When ZnGa2Se3S (P1) is calculated with r2SCAN meta-GGA, the vibrational Helmholtz energy A_vib at 50 K is 32 meV/atom, the vibrational Helmholtz energy A_vib at 100 K is 28 meV/atom, the vibrational Helmholtz energy A_vib at 200 K is 9 meV/atom, the vibrational Helmholtz energy A_vib at 298 K is -21 meV/atom, the vibrational Helmholtz energy A_vib at 600 K is -156 meV/atom and the vibrational Helmholtz energy A_vib at 1000 K is -393 meV/atom. When C22H12MnO8 (P-1, #2) is calculated with r2SCAN+rVV10 and HSE06, the ion-clamped dielectric constant is 3.27, the ionic contribution to the dielectric constant is 1.28, the real part of the refractive index is 1.81, the double refraction is 0.531, the reflectivity below the band gap is 0.083 and the electronic dipole polarizability is 42.3 Å³ per formula unit. When Mg2In2SeS4 (P-3m1, #164) is calculated with HSE06 hybrid DFT, the ion-clamped dielectric constant is 5.38, the real part of the refractive index is 2.32, the double refraction is 0.028, the reflectivity below the band gap is 0.158 and the electronic dipole polarizability is 29.2 Å³ per formula unit. We ran r2SCAN meta-GGA on Sr6GeO8 (Fm-3m) and found that its static dielectric constant ε0 is 14.2. When TiRu3O8 (Immm, #71) (at T = 600 K) is calculated with r2SCAN meta-GGA (remark: metallic, and in good metals electrons carry most of the heat; the lattice part leaves out scattering by electrons, so may be too high), the lattice thermal conductivity is 7.9 W m-1 K-1, the kL (no isotope scattering) is 7.9 W m-1 K-1, the lattice thermal conductivity of a polycrystal with 100 nm grains is 5.7 W m-1 K-1, the thermal diffusivity of the lattice is 2.2 mm²/s, the CV per unit volume is 3.60 MJ/(m³ K) and the heat-capacity-weighted phonon–phonon linewidth in per cent of frequency is 3.2. When 6R-lead(II) iodide (R-3m, #166) is calculated with r2SCAN+rVV10, the vibrational Helmholtz energy A_vib at 50 K is 8 meV/atom, the vibrational Helmholtz energy A_vib at 100 K is -4 meV/atom, the vibrational Helmholtz energy A_vib at 200 K is -46 meV/atom, the vibrational Helmholtz energy A_vib at 298 K is -99 meV/atom, the vibrational Helmholtz energy A_vib at 600 K is -309 meV/atom and the vibrational Helmholtz energy A_vib at 1000 K is -647 meV/atom. We ran r2SCAN meta-GGA on Ga2GeSe (I-42d, #122) and found that its elastic stiffness C11 is 91.4 GPa, its elastic stiffness C12 is 45.7 GPa, its elastic stiffness C13 is 42.0 GPa, its elastic stiffness C33 is 95.6 GPa, its elastic stiffness C44 is 44.8 GPa and its elastic stiffness C66 is 47.8 GPa. When Ag2SnTeSe2 (Cmc21, #36) is calculated with r2SCAN+SOC (remark: The undoped crystal's own electrons and holes change the coefficient by 10 μV/K or more up to 10¹⁸ per cm³ at 300 K, up to 10¹⁹ at 600 K and up to 10²⁰ at 900 K, and the second set's often at heavier doping and lower temperature too. Those values, of which some even have their sign reversed, hang on the gap, and on giving electrons and holes the same relaxation time. r2SCAN usually makes a gap too narrow. HSE06 gives these bands a gap of 0.63 eV), the intrinsic c-axis thermopower at 300 K is -249 μV K⁻¹, the intrinsic c-axis thermopower at 600 K is -136 μV K⁻¹ and the intrinsic c-axis thermopower at 900 K is -93 μV K⁻¹.